We ran r2SCAN+rVV10 on one Mo atom on free-standing graphene with a V1 defect (single C vacancy) (at the first-order saddle point of the penetration path) and found that its absolute out-of-plane displacement from the sheet mid-plane is 0.40 angstrom, its net atomic charge of Mo from Bader analysis is 1.34 e, its Hirshfeld magnetic moment of Mo is 1.52 μB, its total magnetic moment is 2 μB, its shortest Mo-C distance is 1.83 angstrom and its sheet deformation energy is 3.47 eV.
When one Mo atom on free-standing monolayer 1H-MoS2 with Nb in place of one Mo (at the first-order saddle point of the penetration path) is calculated with r2SCAN+rVV10, the absolute out-of-plane displacement from the sheet mid-plane is 0.07 angstrom, the net atomic charge of Mo from Bader analysis is 0.98 e, the Hirshfeld magnetic moment of Mo is 0.04 μB, the total magnetic moment is 1 μB, the shortest Mo-S distance is 2.32 angstrom and the nearest-neighbor Mo-Mo distance is 2.37 angstrom.